Relaxed structures from a DFT study of the reaction O-H* + (O)2WF4* → (O)3WF3* + HF (later ligand exchange; following O-H* + WF6 → O-WF5* + HF and then O-H* + O-WF5* → (O)2WF4* + HF; the grafted W is bonded to two O and one OH of the surface) on hydroxylated α-Al2O3(0001), with 15.3 bridging OH per nm²

They can include metastable forms, forms that only their symmetry keeps from distorting, and reference structures, such as a clean host or a free molecule. Many lattices were held, and may come from another functional. Learned potentials proposed many of the starting structures, and made any amorphous part.

A slab (49 Al, 5 F, 20 H, 84 O and 1 W atoms), relaxed in r2SCAN+rVV10 with the first 35 atoms held:
159
Lattice="12.5758 0 0 -6.2879 10.891 0 0 0 22.5" pbc="T T F"
Al 0.001 0 6
Al 8.085 1.556 6
Al 3.594 3.112 6
Al -0.897 4.668 6
Al 7.187 6.224 6
Al 2.696 7.78 6
Al -1.796 9.335 6
O 11.002 0.59 6.137
O 1.299 1.069 6.137
O 3.871 1.453 6.137
O 6.511 2.146 6.137
O 9.383 2.625 6.137
O -0.621 3.009 6.137
O 2.019 3.702 6.137
O 4.892 4.181 6.137
O 7.464 4.565 6.137
O -2.472 5.258 6.137
O 0.401 5.737 6.137
O 2.972 6.121 6.137
O 5.612 6.814 6.137
O -4.091 7.293 6.137
O -1.519 7.677 6.137
O 1.121 8.369 6.137
O 3.994 8.848 6.137
O 6.565 9.233 6.137
O -3.37 9.925 6.137
O -0.498 10.404 6.137
O 2.074 10.789 6.137
Al 5.391 1.038 7.002
Al 0.899 2.594 7.002
Al 8.984 4.149 7.002
Al 4.492 5.705 7.002
Al 0.001 7.261 7.002
Al -4.491 8.817 7.002
Al 3.594 10.373 7.002
Al 2.696 0.517 7.275
Al 10.778 2.075 7.277
Al 6.291 3.631 7.279
Al 1.797 5.188 7.277
Al -2.695 6.743 7.279
Al 5.391 8.299 7.281
Al 0.899 9.857 7.279
O 4.279 0.067 8.276
O 6.79 0.562 8.276
O 9.599 0.934 8.275
O -0.216 1.62 8.277
O 2.298 2.107 8.263
O 5.11 2.487 8.272
O 7.871 3.181 8.279
O 10.382 3.671 8.274
O 0.616 4.045 8.275
O 3.373 4.739 8.289
O 5.888 5.228 8.273
O 8.701 5.601 8.277
O -1.109 6.291 8.278
O 1.402 6.787 8.283
O 4.199 7.15 8.291
O 6.97 7.846 8.275
O -3.093 8.339 8.273
O -0.277 8.712 8.283
O 2.473 9.404 8.285
O 4.988 9.893 8.276
O -4.775 10.266 8.274
Al 3.601 3.096 9.138
Al -0.9 4.665 9.146
Al 7.187 6.224 9.15
Al 8.089 1.56 9.154
Al 2.691 7.79 9.159
Al -1.798 9.337 9.15
Al 6.288 10.882 9.152
Al 5.398 1.037 9.61
Al 0.883 2.569 9.589
Al 8.983 4.156 9.611
Al 4.492 5.707 9.613
Al -0.005 7.274 9.607
Al -4.491 8.821 9.606
Al 3.592 10.383 9.612
O 2.213 3.544 10.417
O 8.36 0.134 10.454
O 11.19 0.488 10.461
O 1.114 0.957 10.455
O 3.879 1.673 10.458
O 6.699 2.042 10.464
O 9.205 2.529 10.465
O -0.611 3.248 10.455
O 4.706 4.072 10.454
O 7.462 4.794 10.458
O -2.276 5.155 10.458
O 0.236 5.653 10.462
O 2.933 6.351 10.513
O 5.798 6.705 10.454
O 8.296 7.19 10.456
O -1.527 7.905 10.452
O 1.305 8.238 10.511
O 3.809 8.738 10.453
O 6.564 9.46 10.453
O -3.183 9.817 10.457
O -0.679 10.298 10.459
Al 1.814 5.084 11.263
Al 2.7 0.518 11.386
Al 10.793 2.093 11.395
Al 6.296 3.636 11.393
Al -2.704 6.752 11.381
Al 5.408 8.306 11.385
Al 0.899 9.872 11.394
Al 12.556 0.026 11.722
Al 8.07 1.588 11.725
Al 3.591 3.124 11.712
Al -0.913 4.722 11.723
Al 7.164 6.247 11.719
Al 2.708 7.837 11.742
Al -1.816 9.361 11.717
O 0.659 4.342 12.516
O 3.133 4.678 12.537
O 4.247 7.335 12.533
O -0.271 8.874 12.548
O 6.929 0.46 12.596
O 9.616 1.123 12.563
O -0.409 1.556 12.615
O 2.433 2.019 12.582
H 0.367 2.143 12.64
O 5.114 2.672 12.571
O 7.662 3.109 12.621
O -2.014 3.58 12.608
O 6.025 5.124 12.587
H 3.879 5.297 12.612
O 8.707 5.77 12.554
O -1.331 6.243 12.608
H -0.65 6.935 12.641
O 6.77 7.771 12.613
O -2.952 8.237 12.594
H 7.526 8.383 12.646
O 2.284 9.373 12.578
O 5.133 9.791 12.582
H 3.032 9.993 12.637
O -4.763 10.444 12.553
O -2.22 10.882 12.616
H 4.824 0.603 12.652
H 8.406 3.735 12.653
O 1.735 6.9 13.159
H 2.762 1.765 13.448
H 0.859 4.475 13.447
H 7.265 0.181 13.453
H 9.78 1.339 13.482
H 5.285 2.897 13.487
H -1.65 3.317 13.458
H 6.344 4.879 13.46
H 8.889 5.991 13.468
H 4.452 7.436 13.464
H -2.605 7.975 13.452
H -0.14 9.028 13.487
H 5.426 9.525 13.457
H -4.581 10.636 13.474
W 1.778 6.887 14.944
F 0.811 5.279 15.055
F 3.372 5.932 15.062
F 0.214 7.92 15.087
F 2.819 8.419 15.095
F 1.732 6.857 16.835

A slab (49 Al, 5 F, 20 H, 84 O and 1 W atoms), relaxed in r2SCAN+rVV10 with the first 35 atoms held:
159
Lattice="12.5758 0 0 -6.2879 10.891 0 0 0 22.5" pbc="T T F"
Al 0.001 0 6
Al 8.085 1.556 6
Al 3.594 3.112 6
Al -0.897 4.668 6
Al 7.187 6.224 6
Al 2.696 7.78 6
Al -1.796 9.335 6
O 11.002 0.59 6.137
O 1.299 1.069 6.137
O 3.871 1.453 6.137
O 6.511 2.146 6.137
O 9.383 2.625 6.137
O -0.621 3.009 6.137
O 2.019 3.702 6.137
O 4.892 4.181 6.137
O 7.464 4.565 6.137
O -2.472 5.258 6.137
O 0.401 5.737 6.137
O 2.972 6.121 6.137
O 5.612 6.814 6.137
O -4.091 7.293 6.137
O -1.519 7.677 6.137
O 1.121 8.369 6.137
O 3.994 8.848 6.137
O 6.565 9.233 6.137
O -3.37 9.925 6.137
O -0.498 10.404 6.137
O 2.074 10.788 6.137
Al 5.39 1.038 7.002
Al 0.899 2.594 7.002
Al 8.984 4.149 7.002
Al 4.492 5.705 7.002
Al 0.001 7.261 7.002
Al -4.49 8.817 7.002
Al 3.594 10.373 7.002
Al 2.696 0.517 7.276
Al 10.778 2.074 7.277
Al 6.291 3.631 7.278
Al 1.798 5.188 7.277
Al -2.695 6.743 7.28
Al 5.392 8.298 7.281
Al 0.899 9.857 7.279
O 4.279 0.068 8.278
O 6.79 0.563 8.276
O 9.6 0.933 8.275
O -0.215 1.62 8.278
O 2.298 2.108 8.265
O 5.111 2.488 8.272
O 7.871 3.18 8.278
O 10.383 3.67 8.273
O 0.616 4.045 8.276
O 3.374 4.738 8.288
O 5.888 5.228 8.273
O 8.702 5.6 8.276
O -1.11 6.292 8.279
O 1.401 6.789 8.283
O 4.2 7.149 8.289
O 6.97 7.846 8.274
O -3.092 8.34 8.274
O -0.277 8.713 8.284
O 2.473 9.403 8.285
O 4.988 9.893 8.275
O -4.775 10.266 8.274
Al 3.602 3.096 9.138
Al -0.901 4.666 9.148
Al 7.187 6.224 9.15
Al 8.089 1.56 9.154
Al 2.692 7.79 9.159
Al -1.796 9.339 9.153
Al 6.288 10.882 9.153
Al 5.399 1.038 9.611
Al 0.885 2.569 9.589
Al 8.983 4.155 9.61
Al 4.494 5.708 9.609
Al -0.006 7.275 9.608
Al -4.491 8.822 9.607
Al 3.592 10.382 9.612
O 2.215 3.546 10.419
O 3.809 8.736 10.448
O 8.36 0.135 10.454
O 11.191 0.486 10.463
O 1.115 0.958 10.456
O 3.879 1.677 10.46
O 6.701 2.042 10.465
O 9.206 2.529 10.465
O -0.606 3.248 10.46
O 4.707 4.075 10.455
O 7.462 4.794 10.455
O -2.276 5.151 10.453
O 0.236 5.65 10.46
O 2.928 6.352 10.503
O 5.798 6.704 10.453
O 8.296 7.189 10.452
O -1.524 7.91 10.455
O 1.299 8.239 10.517
O 6.563 9.459 10.454
O -3.182 9.819 10.459
O -0.678 10.302 10.466
Al 1.815 5.088 11.256
Al 2.7 0.523 11.385
Al 10.796 2.092 11.394
Al 6.298 3.637 11.391
Al -2.707 6.751 11.374
Al 5.404 8.301 11.39
Al 0.902 9.874 11.399
Al 12.557 0.021 11.723
Al 8.073 1.589 11.725
Al 3.594 3.133 11.715
Al -0.908 4.721 11.726
Al 7.164 6.247 11.719
Al 2.703 7.837 11.741
Al -1.817 9.364 11.722
O 0.669 4.372 12.528
O 3.141 4.696 12.538
O 8.704 5.767 12.549
O 4.236 7.325 12.522
O 6.941 0.459 12.608
O 9.62 1.125 12.564
O -0.405 1.553 12.616
O 2.432 2.031 12.586
H 0.378 2.128 12.637
O 5.116 2.671 12.571
O 7.664 3.11 12.62
O -2.007 3.577 12.61
O 6.029 5.121 12.589
H 3.885 5.322 12.584
O -1.348 6.242 12.58
O 6.769 7.771 12.611
O -2.955 8.238 12.594
H 7.528 8.38 12.644
O -0.275 8.89 12.581
O 2.306 9.381 12.57
O 5.135 9.786 12.585
H 3.053 10.003 12.61
O -4.761 10.449 12.554
O -2.222 10.889 12.617
H 4.821 0.611 12.653
H 8.407 3.738 12.65
H -0.67 6.93 12.66
O 1.673 6.943 13.155
H 2.763 1.769 13.45
H 0.975 4.403 13.439
H -2.606 7.966 13.449
H 7.298 0.176 13.456
H 9.779 1.347 13.482
H 5.295 2.892 13.486
H -1.641 3.31 13.458
H 6.368 4.87 13.452
H 8.898 5.985 13.462
H 4.374 7.405 13.469
H -0.138 9.169 13.491
H 5.431 9.506 13.455
H -4.579 10.63 13.476
W 1.533 6.959 14.934
F -0.319 6.83 15.039
F 1.59 5.087 15.06
F 3.396 7.166 15.101
F 1.267 8.803 15.075
F 1.605 6.938 16.823

A slab (49 Al, 4 F, 19 H, 84 O and 1 W atoms), relaxed in r2SCAN+rVV10 with the first 35 atoms held:
157
Lattice="12.5758 0 0 -6.2879 10.891 0 0 0 22.5" pbc="T T F"
Al 0.001 0 6
Al 8.085 1.556 6
Al 3.594 3.112 6
Al -0.897 4.668 6
Al 7.187 6.224 6
Al 2.696 7.78 6
Al -1.796 9.335 6
O 11.002 0.59 6.137
O 1.299 1.069 6.137
O 3.871 1.453 6.137
O 6.511 2.146 6.137
O 9.383 2.625 6.137
O -0.621 3.009 6.137
O 2.019 3.702 6.137
O 4.892 4.181 6.137
O 7.464 4.565 6.137
O -2.472 5.258 6.137
O 0.401 5.737 6.137
O 2.972 6.121 6.137
O 5.612 6.814 6.137
O -4.091 7.293 6.137
O -1.519 7.677 6.137
O 1.121 8.369 6.137
O 3.994 8.848 6.137
O 6.565 9.233 6.137
O -3.37 9.925 6.137
O -0.498 10.404 6.137
O 2.074 10.788 6.137
Al 5.39 1.038 7.002
Al 0.899 2.594 7.002
Al 8.984 4.149 7.002
Al 4.492 5.705 7.002
Al 0.001 7.261 7.002
Al -4.49 8.817 7.002
Al 3.594 10.373 7.002
Al 2.696 0.519 7.28
Al 10.78 2.075 7.28
Al 6.289 3.631 7.28
Al 1.796 5.184 7.277
Al -2.696 6.742 7.28
Al 5.394 8.3 7.28
Al 0.896 9.858 7.274
O 4.276 0.068 8.279
O 6.789 0.558 8.279
O 9.602 0.933 8.279
O -0.214 1.621 8.284
O 2.296 2.115 8.275
O 5.107 2.489 8.275
O 7.872 3.178 8.279
O 10.383 3.667 8.276
O 0.613 4.045 8.279
O 3.375 4.736 8.284
O 5.887 5.228 8.278
O 8.699 5.599 8.276
O -1.112 6.29 8.279
O 1.398 6.783 8.269
O 4.205 7.154 8.28
O 6.97 7.845 8.28
O -3.092 8.335 8.277
O -0.285 8.711 8.276
O 2.482 9.407 8.269
O 4.994 9.895 8.279
O -4.772 10.265 8.279
Al -0.902 4.665 9.149
Al 2.691 7.789 9.113
Al 8.089 1.559 9.155
Al 3.595 3.106 9.154
Al 7.188 6.222 9.155
Al -1.804 9.335 9.156
Al -6.278 10.886 9.161
Al 5.385 1.046 9.608
Al 0.893 2.58 9.608
Al 8.978 4.145 9.612
Al 4.492 5.702 9.611
Al -0.003 7.267 9.593
Al -4.49 8.818 9.615
Al 3.609 10.381 9.605
O 1.32 8.28 10.431
O 8.375 0.119 10.453
O 11.194 0.478 10.472
O 1.12 0.954 10.465
O 3.871 1.681 10.461
O 6.701 2.037 10.457
O 9.202 2.514 10.472
O -0.612 3.235 10.476
O 2.196 3.579 10.459
O 4.701 4.075 10.461
O 7.46 4.789 10.462
O -2.288 5.138 10.453
O 0.221 5.648 10.463
O 2.939 6.34 10.464
O 5.792 6.703 10.467
O 8.298 7.186 10.464
O -1.509 7.895 10.469
O 3.815 8.743 10.455
O 6.565 9.455 10.466
O -3.174 9.803 10.467
O -0.689 10.288 10.45
Al 0.892 9.888 11.309
Al 2.714 0.511 11.396
Al 10.784 2.061 11.41
Al 6.288 3.629 11.396
Al 1.785 5.148 11.355
Al -2.709 6.737 11.39
Al 5.409 8.298 11.413
Al 2.726 7.781 11.636
Al 12.565 0.014 11.736
Al 8.066 1.576 11.736
Al 3.569 3.149 11.731
Al -0.93 4.666 11.717
Al 7.163 6.238 11.727
Al -1.784 9.34 11.742
H -0.597 6.791 12.407
O 6.92 0.428 12.529
O 4.207 7.327 12.548
H 4.843 0.599 12.645
O 9.6 1.08 12.58
O -0.414 1.538 12.63
O 2.441 2.007 12.593
O 5.103 2.673 12.571
O 7.653 3.094 12.628
O -2.042 3.543 12.614
O 0.626 4.336 12.599
O 3.131 4.702 12.578
O 6.031 5.114 12.596
O 8.705 5.769 12.57
O -1.337 6.198 12.579
O 6.774 7.763 12.623
O -2.891 8.217 12.626
O -0.167 8.872 12.589
O 2.227 9.265 12.619
O 5.136 9.776 12.609
O -4.751 10.43 12.562
O -2.194 10.869 12.609
H 0.352 2.137 12.675
H 8.401 3.716 12.671
H 3.866 5.335 12.652
O 1.492 6.92 12.708
H 7.527 8.379 12.656
H 2.921 9.898 12.893
H 7.038 0.159 13.45
H 9.741 1.335 13.493
H 2.77 1.761 13.462
H 5.282 2.891 13.487
H -1.667 3.293 13.464
H 0.784 4.717 13.471
H 6.37 4.861 13.458
H 8.871 6.044 13.474
H 4.233 7.518 13.49
H -2.5 7.989 13.481
H 5.474 9.498 13.466
H -4.557 10.61 13.483
W 0.862 8.105 13.996
F 2.566 8.076 14.845
F -0.856 8.175 14.801
F 0.957 9.846 14.796
F 0.7 6.506 14.989

A slab (49 Al, 4 F, 19 H, 84 O and 1 W atoms), relaxed in r2SCAN+rVV10 with the first 35 atoms held:
157
Lattice="12.5758 0 0 -6.2879 10.891 0 0 0 22.5" pbc="T T F"
Al 0.001 0 6
Al 8.085 1.556 6
Al 3.594 3.112 6
Al -0.897 4.668 6
Al 7.187 6.224 6
Al 2.696 7.78 6
Al -1.796 9.335 6
O 11.002 0.59 6.137
O 1.299 1.069 6.137
O 3.871 1.453 6.137
O 6.511 2.146 6.137
O 9.383 2.625 6.137
O -0.621 3.009 6.137
O 2.019 3.702 6.137
O 4.892 4.181 6.137
O 7.464 4.565 6.137
O -2.472 5.258 6.137
O 0.401 5.737 6.137
O 2.972 6.121 6.137
O 5.612 6.814 6.137
O -4.091 7.293 6.137
O -1.519 7.677 6.137
O 1.121 8.369 6.137
O 3.994 8.848 6.137
O 6.565 9.233 6.137
O -3.37 9.925 6.137
O -0.498 10.404 6.137
O 2.074 10.788 6.137
Al 5.39 1.038 7.002
Al 0.899 2.594 7.002
Al 8.984 4.149 7.002
Al 4.492 5.705 7.002
Al 0.001 7.261 7.002
Al -4.49 8.817 7.002
Al 3.594 10.373 7.002
Al 2.695 0.519 7.28
Al 10.781 2.074 7.28
Al 6.289 3.633 7.281
Al 1.797 5.184 7.277
Al -2.696 6.741 7.279
Al 5.394 8.299 7.281
Al 0.896 9.857 7.274
O 4.277 0.067 8.277
O 6.789 0.559 8.281
O 9.599 0.932 8.28
O -0.213 1.619 8.284
O 2.299 2.112 8.274
O 5.106 2.488 8.276
O 7.871 3.18 8.278
O 10.384 3.666 8.274
O 0.616 4.043 8.278
O 3.373 4.738 8.285
O 5.887 5.23 8.276
O 8.701 5.599 8.275
O -1.11 6.289 8.279
O 1.398 6.785 8.27
O 4.204 7.156 8.281
O 6.971 7.846 8.28
O -3.091 8.334 8.276
O -0.285 8.712 8.277
O 2.479 9.41 8.272
O 4.992 9.895 8.28
O -4.771 10.264 8.278
Al -0.899 4.662 9.148
Al 2.691 7.791 9.117
Al 8.087 1.563 9.152
Al 3.596 3.108 9.159
Al 7.187 6.222 9.159
Al -1.805 9.336 9.151
Al -6.279 10.883 9.161
Al 5.386 1.05 9.605
Al 0.898 2.572 9.606
Al 8.98 4.148 9.61
Al 4.493 5.707 9.613
Al -0.001 7.264 9.593
Al -4.492 8.815 9.615
Al 3.605 10.384 9.607
O 1.313 8.283 10.435
O 8.367 0.126 10.463
O 11.193 0.478 10.473
O 1.124 0.951 10.468
O 3.877 1.669 10.466
O 6.699 2.043 10.461
O 9.209 2.514 10.463
O -0.606 3.232 10.474
O 2.204 3.562 10.455
O 4.698 4.076 10.455
O 7.463 4.798 10.455
O -2.281 5.133 10.452
O 0.23 5.644 10.462
O 2.935 6.347 10.467
O 5.792 6.712 10.464
O 8.301 7.186 10.466
O -1.509 7.887 10.467
O 3.807 8.747 10.457
O 6.564 9.455 10.465
O -3.174 9.796 10.466
O -0.696 10.292 10.454
Al 1.801 5.126 11.333
Al 0.879 9.895 11.307
Al 2.721 0.505 11.399
Al 10.79 2.06 11.409
Al 6.29 3.662 11.402
Al -2.707 6.721 11.393
Al 5.403 8.301 11.415
Al 2.712 7.792 11.644
Al -0.005 0.013 11.735
Al 8.074 1.598 11.724
Al 3.599 3.133 11.746
Al -0.918 4.662 11.717
Al 7.169 6.251 11.738
Al -1.798 9.301 11.732
H -0.58 6.778 12.426
H 4.927 0.408 12.649
O 6.87 0.49 12.556
O 9.59 1.081 12.583
O -0.41 1.536 12.629
O 2.472 1.993 12.602
O 5.131 2.804 12.63
O 7.672 3.114 12.604
O -2.031 3.539 12.611
O 0.641 4.332 12.589
O 3.133 4.701 12.561
O 6.015 5.148 12.564
H 3.877 5.32 12.646
O 8.71 5.757 12.565
O -1.328 6.19 12.582
O 4.194 7.347 12.552
O 6.773 7.776 12.623
O -2.9 8.19 12.624
O -0.172 8.899 12.586
O 2.212 9.305 12.61
O 5.134 9.785 12.606
O -4.745 10.428 12.563
O -2.2 10.82 12.625
H 0.352 2.139 12.676
H 8.408 3.746 12.662
O 1.485 6.952 12.744
H 7.521 8.398 12.657
H 5.531 1.99 12.944
H 2.922 9.928 12.871
H 6.193 4.814 13.446
H 7.061 0.18 13.457
H 9.726 1.353 13.493
H 2.799 1.773 13.479
H -1.664 3.292 13.465
H 0.82 4.696 13.463
H 8.871 6.009 13.476
H 4.232 7.519 13.497
H -2.511 7.973 13.482
H 5.459 9.507 13.468
H -4.559 10.616 13.484
W 0.861 8.147 14.012
F -0.872 8.2 14.784
F 2.568 8.163 14.85
F 0.928 9.907 14.784
F 0.725 6.584 15.057

A slab (49 Al, 4 F, 19 H, 84 O and 1 W atoms), relaxed in r2SCAN+rVV10 with the first 35 atoms held:
157
Lattice="12.5758 0 0 -6.2879 10.891 0 0 0 22.5" pbc="T T F"
Al 0.001 0 6
Al 8.085 1.556 6
Al 3.594 3.112 6
Al -0.897 4.668 6
Al 7.187 6.224 6
Al 2.696 7.78 6
Al -1.796 9.335 6
O 11.002 0.59 6.137
O 1.299 1.069 6.137
O 3.871 1.453 6.137
O 6.511 2.146 6.137
O 9.383 2.625 6.137
O -0.621 3.009 6.137
O 2.019 3.702 6.137
O 4.892 4.181 6.137
O 7.464 4.565 6.137
O -2.472 5.258 6.137
O 0.401 5.737 6.137
O 2.972 6.121 6.137
O 5.612 6.814 6.137
O -4.091 7.293 6.137
O -1.519 7.677 6.137
O 1.121 8.369 6.137
O 3.994 8.848 6.137
O 6.565 9.233 6.137
O -3.37 9.925 6.137
O -0.498 10.404 6.137
O 2.074 10.788 6.137
Al 5.39 1.038 7.002
Al 0.899 2.594 7.002
Al 8.984 4.149 7.002
Al 4.492 5.705 7.002
Al 0.001 7.261 7.002
Al -4.49 8.817 7.002
Al 3.594 10.373 7.002
Al 2.694 0.516 7.279
Al 10.778 2.073 7.281
Al 6.292 3.63 7.279
Al 1.797 5.188 7.272
Al -2.696 6.744 7.278
Al 5.392 8.299 7.28
Al 0.899 9.857 7.279
O 4.277 0.069 8.282
O 6.788 0.56 8.281
O 9.598 0.933 8.281
O -0.216 1.622 8.283
O 2.296 2.111 8.271
O 5.11 2.489 8.279
O 7.871 3.176 8.283
O 10.382 3.666 8.277
O 0.614 4.044 8.276
O 3.38 4.732 8.275
O 5.89 5.224 8.279
O 8.701 5.597 8.278
O -1.116 6.293 8.271
O 1.4 6.787 8.274
O 4.212 7.155 8.273
O 6.972 7.845 8.277
O -3.095 8.34 8.274
O -0.284 8.715 8.279
O 2.477 9.405 8.28
O 4.989 9.894 8.279
O -4.777 10.266 8.277
Al 3.598 3.103 9.134
Al -0.907 4.667 9.14
Al 2.702 7.79 9.147
Al 8.089 1.555 9.161
Al 7.193 6.224 9.155
Al -1.804 9.338 9.156
Al 6.287 10.883 9.159
Al 5.393 1.033 9.617
Al 0.887 2.573 9.599
Al 8.979 4.146 9.617
Al 4.512 5.707 9.595
Al -0.013 7.287 9.592
Al -4.497 8.818 9.611
Al 3.594 10.377 9.62
O 2.208 3.586 10.429
O 0.207 5.644 10.425
O 2.976 6.344 10.426
O 8.362 0.123 10.469
O 11.188 0.484 10.473
O 1.113 0.955 10.46
O 3.864 1.676 10.461
O 6.694 2.036 10.474
O 9.206 2.524 10.479
O -0.599 3.245 10.481
O 4.689 4.081 10.48
O 7.457 4.787 10.464
O -2.279 5.142 10.458
O 5.802 6.701 10.457
O 8.298 7.183 10.459
O -1.529 7.904 10.451
O 1.307 8.244 10.472
O 3.801 8.735 10.464
O 6.558 9.453 10.463
O -3.187 9.813 10.465
O -0.682 10.293 10.47
Al 1.795 5.194 11.19
Al 2.69 0.508 11.402
Al 10.796 2.084 11.424
Al 6.289 3.63 11.406
Al -2.7 6.739 11.378
Al 5.388 8.29 11.4
Al 0.905 9.852 11.399
Al 12.548 0.007 11.729
Al 8.071 1.577 11.735
Al 3.569 3.108 11.698
Al -0.895 4.704 11.715
Al 7.165 6.241 11.724
Al 2.67 7.785 11.735
Al -1.816 9.355 11.73
O 4.214 7.298 12.528
O 6.935 0.44 12.602
O 9.612 1.124 12.584
O -0.409 1.53 12.632
O 2.403 2.027 12.56
O 5.089 2.676 12.577
O 7.653 3.099 12.631
O -1.972 3.579 12.634
O 0.721 4.357 12.588
O 3.126 4.681 12.601
O 6.02 5.119 12.598
O 8.711 5.757 12.554
O -1.308 6.237 12.581
O 1.591 6.581 12.618
H -0.634 6.939 12.589
O 6.761 7.76 12.62
O -2.949 8.22 12.595
O -0.268 8.848 12.554
O 2.259 9.299 12.627
O 5.121 9.77 12.596
O -4.77 10.433 12.566
O -2.23 10.876 12.622
H 4.806 0.605 12.669
H 0.373 2.106 12.678
H 8.394 3.73 12.665
H 3.878 5.313 12.667
H 7.512 8.379 12.651
H 3.027 9.895 12.68
H 7.267 0.167 13.461
H 9.774 1.371 13.496
H 2.614 1.895 13.488
H 5.236 2.888 13.5
H -1.59 3.376 13.496
H 6.346 4.872 13.467
H 8.901 5.965 13.47
H 4.322 7.349 13.481
H -2.606 7.953 13.453
H -0.049 8.955 13.482
H 5.438 9.49 13.459
H -4.589 10.645 13.483
W 1.492 5.321 14.022
F 3.114 6.021 14.739
F 2.207 3.767 14.827
F -0.056 4.656 14.88
F 0.836 6.799 14.974

A slab (49 Al, 4 F, 19 H, 84 O and 1 W atoms), relaxed in r2SCAN+rVV10 with the first 35 atoms held:
157
Lattice="12.5758 0 0 -6.2879 10.891 0 0 0 22.5" pbc="T T F"
Al 0.001 0 6
Al 8.085 1.556 6
Al 3.594 3.112 6
Al -0.897 4.668 6
Al 7.187 6.224 6
Al 2.696 7.78 6
Al -1.796 9.335 6
O 11.002 0.59 6.137
O 1.299 1.069 6.137
O 3.871 1.453 6.137
O 6.511 2.146 6.137
O 9.383 2.625 6.137
O -0.621 3.009 6.137
O 2.019 3.702 6.137
O 4.892 4.181 6.137
O 7.464 4.565 6.137
O -2.472 5.258 6.137
O 0.401 5.737 6.137
O 2.972 6.121 6.137
O 5.612 6.814 6.137
O -4.091 7.293 6.137
O -1.519 7.677 6.137
O 1.121 8.369 6.137
O 3.994 8.848 6.137
O 6.565 9.233 6.137
O -3.37 9.925 6.137
O -0.498 10.404 6.137
O 2.074 10.788 6.137
Al 5.39 1.038 7.002
Al 0.899 2.594 7.002
Al 8.984 4.149 7.002
Al 4.492 5.705 7.002
Al 0.001 7.261 7.002
Al -4.49 8.817 7.002
Al 3.594 10.373 7.002
Al 2.694 0.516 7.279
Al 10.778 2.073 7.281
Al 6.292 3.63 7.28
Al 1.797 5.188 7.272
Al -2.696 6.744 7.278
Al 5.392 8.299 7.28
Al 0.899 9.857 7.28
O 4.277 0.069 8.281
O 6.788 0.56 8.281
O 9.598 0.933 8.281
O -0.216 1.622 8.283
O 2.295 2.112 8.271
O 5.11 2.489 8.28
O 7.871 3.176 8.284
O 10.382 3.665 8.277
O 0.614 4.044 8.276
O 3.38 4.731 8.276
O 5.89 5.223 8.279
O 8.701 5.597 8.278
O -1.116 6.293 8.271
O 1.399 6.787 8.273
O 4.211 7.155 8.272
O 6.971 7.844 8.277
O -3.095 8.34 8.274
O -0.285 8.715 8.279
O 2.477 9.406 8.28
O 4.989 9.894 8.279
O -4.777 10.266 8.277
Al 3.598 3.102 9.135
Al -0.908 4.667 9.14
Al 2.702 7.789 9.146
Al 8.089 1.554 9.162
Al 7.193 6.223 9.153
Al -1.805 9.338 9.156
Al 6.287 10.884 9.159
Al 5.393 1.034 9.617
Al 0.887 2.573 9.599
Al 8.978 4.145 9.617
Al 4.511 5.706 9.594
Al -0.014 7.287 9.592
Al -4.497 8.818 9.611
Al 3.594 10.377 9.62
O 2.207 3.586 10.431
O 0.206 5.643 10.425
O 2.976 6.344 10.425
O 8.361 0.123 10.469
O 11.188 0.484 10.473
O 1.113 0.954 10.46
O 3.864 1.676 10.46
O 6.694 2.036 10.475
O 9.206 2.524 10.48
O -0.6 3.244 10.482
O 4.689 4.081 10.481
O 7.456 4.786 10.464
O -2.28 5.141 10.457
O 5.802 6.701 10.456
O 8.297 7.183 10.458
O -1.529 7.903 10.451
O 1.307 8.244 10.471
O 3.801 8.735 10.463
O 6.558 9.452 10.462
O -3.187 9.813 10.464
O -0.683 10.293 10.471
Al 1.795 5.195 11.191
Al 2.69 0.508 11.402
Al 10.796 2.083 11.425
Al 6.289 3.629 11.408
Al -2.701 6.738 11.378
Al 5.387 8.289 11.399
Al 0.904 9.851 11.399
Al 12.547 0.006 11.729
Al 8.07 1.576 11.736
Al 3.569 3.109 11.699
Al -0.897 4.703 11.715
Al 7.164 6.241 11.723
Al 2.67 7.784 11.734
Al -1.817 9.354 11.73
O 4.213 7.297 12.527
O 6.934 0.438 12.603
O 9.612 1.123 12.584
O -0.409 1.53 12.632
O 2.403 2.027 12.561
O 5.088 2.676 12.578
O 7.652 3.098 12.632
O -1.973 3.578 12.634
O 0.719 4.357 12.592
O 3.126 4.682 12.601
O 6.019 5.119 12.597
O 8.709 5.757 12.554
O -1.309 6.236 12.581
O 1.59 6.58 12.612
H -0.633 6.937 12.586
O 6.761 7.759 12.62
O -2.949 8.219 12.596
O -0.269 8.847 12.552
O 2.258 9.297 12.627
O 5.121 9.768 12.595
O -4.77 10.432 12.564
O -2.23 10.875 12.622
H 4.807 0.603 12.67
H 0.374 2.103 12.68
H 8.391 3.73 12.667
H 3.876 5.315 12.666
H 7.512 8.377 12.65
H 3.026 9.894 12.68
H 7.262 0.163 13.464
H 9.77 1.367 13.497
H 2.622 1.887 13.487
H 5.236 2.888 13.501
H -1.594 3.376 13.497
H 6.34 4.877 13.469
H 8.893 5.971 13.47
H 4.321 7.354 13.479
H -2.604 7.952 13.453
H -0.046 8.947 13.48
H 5.441 9.488 13.457
H -4.586 10.635 13.482
W 1.488 5.325 14.021
F 3.108 6.029 14.739
F 2.206 3.776 14.83
F -0.058 4.665 14.888
F 0.826 6.811 14.959
